Mn3Si2 (space group R-3m) by DFT-r2SCAN -> density of states within about 0.4 eV of the Fermi energy 0.593 states/eV per atom, DOS spin polarization near EF -43.10 %, largest local spin magnetic moment μ_spin 2.673 μ_B